First-principles data

We ran DFT-r2SCAN on H_i at the Σ5 (210)[001] STGB of CsCl-type NiAl (one segregated atom for every 0.73 nm² of boundary) (remark: not checked against measurements) and found that its E_seg at the most stable site, relative to a bulk NiAl interstitial site (negative = bound) is -0.69 eV.
When interstitial F at the coincidence interface of NiAl(110) with Ta-terminated WC-type TaN(0001) (1 solute per 1.51 nm², 13:20 surface unit cell match, twist angle 16.1°, TaN strain 1.5% and -0.6%) is calculated with DFT-r2SCAN (remark: not checked against measurements; an idealized interface, with no sites tried inside the TaN), the E_seg at the most stable site, relative to a bulk NiAl interstitial site (negative = bound) is -1.49 eV.
When interstitial O at the coincidence interface of NiAl(110) with two sheets of graphene (most stable interstitial site, one solute atom per 1.04 nm², matched at 9:20 surface cells, rotated by 30°, graphene strained by 0.8% and -1.2%) is calculated with r2SCAN+rVV10 (remark: not checked against measurements; an idealized interface, with no sites tried inside the graphene), the ΔE for moving the solute from an interstitial site in bulk NiAl to the segregation site (negative = downhill) is -2.62 eV.
When interstitial H at the NiAl(110)/O-terminated α-quartz SiO2(0001) interface (1 solute per 1.74 nm², 15:8 surface unit cell match, twist angle 30°, SiO2 strain 2.9% and 0.8%) is calculated with DFT-PBEsol (remark: not checked against measurements; an idealized interface, with no sites tried inside the SiO2; the partner has distorted), the E_seg at the most stable site, relative to a bulk NiAl interstitial site (negative = bound) is -1.38 eV.
When interstitial F at the coincidence interface of NiAl(110) with bcc Ta(110) (site: most stable interstitial, area per solute: 0.70 nm², matched surface cells: 2:3, rotation: 0°, Ta strain: 0.1% and 0.1%) is calculated with DFT-r2SCAN (remark: not checked against measurements; an idealized interface, with no sites tried inside the Ta), the ΔE for moving the solute from an interstitial site in bulk NiAl to the segregation site (negative = downhill) is -2.55 eV.